NaCaP [P4/nmm] | rMGGAC (remark: doubtful) | hole mass (harmonic mean over directions): 0.571 m_e